Computed values

| formula | system | functional | remark | result |
|---|---|---|---|---|
| clean Al(111) | ordered monolayer of the carboxylic acid C3H6O2 (R-COOH → RCOO* + ½ H2, R = ethyl), 2-molecule cell, 4.15 molecules/nm² | optB88-vdW on rev-vdW-DF2 geometries | not checked against measurements; a thicker slab binds a little more weakly | energy of reaction per attached molecule starting from the unfunctionalised substrate and the gas (negative if downhill) -2.12 eV |
| bare α-Al2O3(1-102) | ordered monolayer of the amine C4H11N (R-NH2 → RNH2*, R = butyl), 4.11 molecules per nm², 1 per cell | optB88-vdW on rev-vdW-DF2 geometries | not checked against measurements | energy of reaction per attached molecule starting from the unfunctionalised substrate and the gas (negative if downhill) -2.17 eV |
| bare monoclinic HfO2(001) | ordered monolayer of the phosphonic acid C7H9O3P (R-PO(OH)2 → RPO3H* + H*, R = benzyl, H* on a surface anion), 3.79 molecules per nm², 2 per cell | BEEF-vdW on rev-vdW-DF2 geometries | not checked against measurements; the surface may rebuild to a lower form; includes a rearrangement of the surface | energy of reaction per attached molecule starting from the unfunctionalised substrate and the gas (negative if downhill) -2.80 eV |
| clean Ni(111) | ordered monolayer of the alcohol C10H5F17O (R-OH → RO* + ½ H2, R = 1H,1H,2H,2H-perfluorodecyl), 1-molecule cell, 2.4 molecules/nm² | optB88-vdW on rev-vdW-DF2 geometries | not checked against measurements | energy of reaction per attached molecule starting from the unfunctionalised substrate and the gas (negative if downhill) -1.76 eV |
| bare (0001) surface of θ-TaN ending in an Ta layer | ordered monolayer of the thiol C8H18S (R-SH → RS* + ½ H2, R = octyl), 1-molecule cell, 4.48 molecules/nm² | optB88-vdW on rev-vdW-DF2 geometries | not checked against measurements; the uncoated surface has a lower, rebuilt form | energy of reaction per attached molecule starting from the unfunctionalised substrate and the gas (negative if downhill) -3.74 eV |
| bare Cu(110) | ordered monolayer of the thiol C12H26S (R-SH → RS* + ½ H2, R = dodecyl), 5.58 molecules per nm², 1 per cell | BEEF-vdW on rev-vdW-DF2 geometries | not checked against measurements; without the metal adatoms that real thiolates bind; a thicker slab binds a little more weakly | energy of reaction per attached molecule starting from the unfunctionalised substrate and the gas (negative if downhill) -1.81 eV |
| unpassivated (0001) face of hexagonal La2O3 | ordered monolayer of the phosphonic acid C6H7O3P (R-PO(OH)2 → RPO3H* + H*, R = phenyl, H* on a surface anion), 2-molecule cell, 4.99 molecules/nm² | r2SCAN+rVV10 on rev-vdW-DF2 geometries | not checked against measurements; protons moved, so the layer isn't quite the equation's product; includes a rearrangement of the surface | energy of reaction per attached molecule starting from the unfunctionalised substrate and the gas (negative if downhill) -3.20 eV |
| bare wurtzite ZnO(10-10) | ordered monolayer of the alcohol C12H26O (R-OH → RO* + H*, R = dodecyl, H* on a surface anion), 4.47 molecules per nm², 3 per cell | rev-vdW-DF2 | not checked against measurements; protons moved, so the layer isn't quite the equation's product | energy of reaction per attached molecule starting from the unfunctionalised substrate and the gas (negative if downhill) -2.27 eV; reaction energy per unit area relative to the uncoated surface and gas-phase molecules (negative = favorable) -10.2 eV/nm² |